Computed values

VASP (HSE06 single points, Freysoldt) predicts that three-coordinated O vacancy next to the Mg dopant in the polar phase of HfO2 (Δμ(O) = −4.5 eV) (remark: Fermi level 2 eV below the conduction edge) has a ΔE_form of 1.99 eV.
DFT-HSE06 predicts that a four-coordinate vacancy in ZrO2 at a relative chemical potential Δμ(O) of −2 eV (remark: Fermi level 2 eV below the conduction edge) has a ΔE_form of 3.97 eV.